Computed values

In3Ga2P2Sb3 (R3m), +1% uniaxial strain along [0001] by r²SCAN (remark: without LO-TO splitting) → ω_max(Γ) 315 cm-1
tetragonal MoPt2Cu (No. 123) by GGA-PBEsol (remark: without LO-TO splitting) → ω_max(Γ) 243 cm-1
rhombohedral rubidium dibromoiodate (No. 166), with the lattice vectors of KIBr2 by GGA-PBEsol (remark: without LO-TO splitting) → ω_max(Γ) 172 cm-1
monoclinic KVBr6 (No. 12) by HSE06 (remark: without LO-TO splitting) → ω_max(Γ) 252 cm-1
tetragonal K2RuO2Cl4 (No. 139) by r²SCAN (remark: without LO-TO splitting) → ω_max(Γ) 911 cm-1
In3Ga3SSe5 (Cm), +1.5% biaxial strain in the (001) plane by SevenNet-0+D3(BJ) (machine-learned potential) (remark: without LO-TO splitting) → ω_max(Γ) 284 cm-1
orthorhombic MgCd3S3Te (No. 31) by r²SCAN+D4 (remark: without LO-TO splitting) → ω_max(Γ) 347 cm-1
monoclinic SrTiP2O8 (No. 12) by GGA-PBEsol (remark: without LO-TO splitting) → ω_max(Γ) 1170 cm-1
VIr2Rh (P4/mmm), +2% biaxial strain in the (110) plane by BEEF-vdW (remark: without LO-TO splitting) → ω_max(Γ) 197 cm-1
tetragonal Au2Cu (No. 139) by GGA-PBEsol (remark: without LO-TO splitting) → ω_max(Γ) 200 cm-1
trigonal Sr2CoZnO2Se2 (No. 156), uniaxial strain ε = -0.5% along [11-20] by CHGNet 0.3.0+D3(BJ) (machine-learned potential) (remark: not the ground state; without LO-TO splitting) → ω_max(Γ) 548 cm-1
tetragonal Ca2RhAuN (No. 123) by PET-OMat-S (machine-learned potential) (remark: without LO-TO splitting) → ω_max(Γ) 780 cm-1
rhombohedral Hf2Ti3Mn (No. 166) by GGA-PBEsol (remark: without LO-TO splitting) → ω_max(Γ) 288 cm-1
orthorhombic Sc2S2Te (No. 71), (100) biaxial strain, ε∥ = +4.5%, ε⊥ = 0 by GGA-PBEsol (remark: without LO-TO splitting) → ω_max(Γ) 282 cm-1
Nb3Si5As (C2) by HSE06 (remark: without LO-TO splitting) → ω_max(Γ) 409 cm-1
rhombohedral Ru5Al2 (No. 166) by SevenNet-0 (machine-learned potential) (remark: without LO-TO splitting) → ω_max(Γ) 321 cm-1